Ti$_{3}$P [P4$_{2}$/n]
functional: rev-vdW-DF2
closest P-Ti contact: 2.475 Å
minimum Ti-Ti distance: 2.674 Å

AlTi [P4/mmm], P at an interstitial site (P$_\text{i}$), most stable position, P coordination: 4 Ti + 2 Al
functional: r2SCAN
remark: run without spin, though r2SCAN would give the crystal moments
closest P-Ti contact: 2.26 Å
closest P-Al contact: 2.28 Å
P offset from the nearest ideal Ti position: 1.99 Å

TiP [P6$_{3}$/mmc]
functional: rev-vdW-DF2
closest P-Ti contact: 2.429 Å
minimum Ti-Ti distance: 3.121 Å